DFT results

At the r2SCAN meta-GGA level, V2FeS4(100) [C2/m] (a half-occupied layer of Fe termination above S) shows a specific surface energy of 0.6 J m-2.
At the r2SCAN meta-GGA level, langasite-type Ba3Zn3TeO14P2(10-10) (O termination above Ba) shows a specific surface energy of 0.6 J m-2.